Calculated properties

BaLiSi (space group P63/mmc) | MACE-MPA-0 (machine-learned potential) | bulk modulus 31 GPa
BeMg$_4$Te$_5$ (space group I$\bar{4}$, No. 82) | r2SCAN | bulk modulus 42 GPa
Y$_3$Rh$_2$Pt (space group P4/mmm, No. 123), on the lattice of Sc3Rh2Pt | PBEsol | bulk modulus 238 GPa
GaAl7Sb2As6 (space group Pm) | PET-OMAD-S (machine-learned potential) | bulk modulus 62 GPa
MgCoAgIn (space group P$\bar{4}$2m, No. 111) | MACE-MPA-0 (machine-learned potential) | bulk modulus 84 GPa
Sn$_3$Ge$_2$SiN$_8$ (space group R3m, No. 160) | PET-OMat-S (machine-learned potential) | bulk modulus 189 GPa
Sc$_4$PbAsTe$_2$ (space group P2/m, No. 10) | PET-OMat-S (machine-learned potential) | bulk modulus 64 GPa
Ag$_2$HgBr$_2$I$_2$ (space group P1, No. 1) | HSE06 | bulk modulus 11 GPa
PdSnSe4 (space group P21/c) | rVV10 | bulk modulus 55 GPa
B1 zirconium carbide | PBEsol | bulk modulus 237 GPa; vs measured: bulk modulus = 223 GPa (cubic, 293 K, polycrystal average from single-crystal data)
CdGa$_2$S$_2$Se$_2$ (space group P1, No. 1), on the lattice of MnGa2S2Se2 | r2SCAN | bulk modulus 48 GPa
MnFe$_2$In (space group P4/mmm, No. 123) | LDA | bulk modulus 163 GPa
Ta$_4$Nb$_2$C$_3$ (space group P3m1, No. 156) | PET-OMat-S (machine-learned potential) | bulk modulus 225 GPa
Nb$_5$O$_2$ (space group I4/mmm, No. 139) | rVV10 | bulk modulus 202 GPa
TiWAl$_6$ (space group C2/m, No. 12) | MACE-MPA-0 (machine-learned potential) | bulk modulus 148 GPa
Sr$_2$PtAuIn$_{12}$ (space group I4/mmm, No. 139) | PET-OMAD-S (machine-learned potential) | bulk modulus 50 GPa
Pb$_4$CdSnS$_6$ (space group P2/m, No. 10) | PET-OMat-S (machine-learned potential) | bulk modulus 55 GPa
Sr2Cu2CdGe3 (space group Amm2) | PET-OMAD-S (machine-learned potential) | bulk modulus 58 GPa
Rb$_2$NbBr$_6$ (space group C2/m, No. 12) | MACE-MPA-0 (machine-learned potential) | bulk modulus 8 GPa
Zr$_2$CrTi$_2$Mn (space group Cmcm, No. 63) | r2SCAN | bulk modulus 140 GPa
TaRh$_3$Co$_3$Al (space group Amm2, No. 38) | HSE06 | bulk modulus 238 GPa
MgNi2Sb (space group Fm-3m) | PBEsol | bulk modulus 128 GPa
Eu$_2$Pt (space group Fm$\bar{3}$m, No. 225) | SevenNet-l3i5 (machine-learned potential) | bulk modulus 46 GPa
Ta$_3$Ru$_4$Ti (space group I4/mmm, No. 139) | PET-OMat-S (machine-learned potential) | bulk modulus 237 GPa
HfRhIn$_5$ (space group P4/mmm, No. 123) | PBEsol | bulk modulus 95 GPa
Hf$_2$NbS$_5$Te (space group P3m1, No. 156) | rVV10 | bulk modulus 38 GPa
SnSi$_7$ (space group P$\bar{4}$m2, No. 115), on the lattice of GeSi7 | r2SCAN | bulk modulus 113 GPa
Y$_4$Ni$_2$ZnGa (space group R$\bar{3}$m, No. 166) | r2SCAN | bulk modulus 78 GPa
Ti2MnAu9 (space group P4/mmm) | r2SCAN | bulk modulus 141 GPa
Fe$_2$PtCu$_8$ (space group C2/m, No. 12) | EAM (force field) | bulk modulus 107 GPa
TaNbW$_6$ (space group P4/mmm, No. 123) | PET-MAD-S 1.6 (machine-learned potential) | bulk modulus 207 GPa
Au$_5$Bi (space group P2/m, No. 10) | WC | bulk modulus 155 GPa